crystal & case & functional & remark & shortest bond from adsorbate S to surface Ti [Å] & largest change in sulfur-hydrogen bond length on adsorption [Å] \\
\hline
H$_{2}$S on an initially clean (100) surface of TiN & coverage 0.86 per nm², intact & r²SCAN+rVV10 & the program warned about an electronic state & 2.70 & 0.006 \\